Simulation summary

* monoclinic CdSbS2Br [C2/m], uniaxial [100] strain of +3%: PBEsol+D3(BJ) theoretical lowest direct bandgap 1.470 eV